r²SCAN gives Na3YIn2S6 in C2/m a computed bandgap energy of 2.54 eV.